Calculated properties

BaO2Zn [I-42d, no. 122]
functional: HSE06
computed min. direct gap: 3.94 eV

F6KPa [P-31c, no. 163]
functional: r²SCAN+rVV10
net magnetization: 0.0 Bohr magnetons per atom

LiLuS2 [I4_1/amd, no. 141]
functional: r²SCAN+rVV10
calculated density: 5.34 g/cc
signed distance to the hull of all other phases (positive above): 12 meV per atom
cohesive energy per atom: 5.19 eV per atom

SbSeTeTl [P2_1/m, no. 11]
functional: r²SCAN+rVV10
E_form: -0.3 eV per atom

shandite-type Ni3S2Tl2
functional: r²SCAN+rVV10
remark: the magnetic order is undecided
net magnetization: 0.1 Bohr magnetons per atom

CsNa5O3 [P4/nmm]
functional: GGA-PBE
compression modulus: 13 GPa

Cl6K2Pb [P2_1/c, no. 14]
functional: r²SCAN+rVV10
E_form: -1.6 eV per atom

ClFO3Si2 [R3m, no. 160]
functional: r²SCAN+rVV10
calculated density: 2.27 g/cc
signed distance to the hull of all other phases (positive above): 37 meV per atom
cohesive energy per atom: 5.71 eV per atom

LiCaCl3 [Cmc21]
functional: GGA-PBE
net magnetization: 0.0 Bohr magnetons per atom

AsISe [C2, no. 5]
functional: r²SCAN+rVV10
E_form: -0.2 eV per atom

Au4IrO4 [I4/m]
functional: r²SCAN
calculated density: 8.21 g/cc
cohesive energy per atom: 3.55 eV per atom
N(EF): 0.143 per eV per atom

B4Ba3O17Si4 [P1, no. 1]
functional: G0W0 with the Bethe-Salpeter equation (from r²SCAN)
computed optical energy gap from BSE on top of G0W0: 7.83 eV
lowest zero-momentum exciton energy EX (G0W0/BSE): 7.88 eV
computed exciton binding energy included in the optical gap: 0.76 eV

HfVF8 [C2/c]
functional: r²SCAN+rVV10
calculated density: 4.68 g/cc
signed distance to the hull of all other phases (positive above): 48 meV per atom
cohesive energy per atom: 5.45 eV per atom

Rb2NiCl6 [Fm-3m]
functional: r²SCAN+rVV10
E_form: -1.5 eV per atom

K2NiSe2 [Immm, no. 71]
functional: r²SCAN
r2SCAN electronic dielectric constant: 5.73

F2HfO2Tl2 [Cmmm, no. 65]
functional: HSE06
computed band-gap energy: 3.9 eV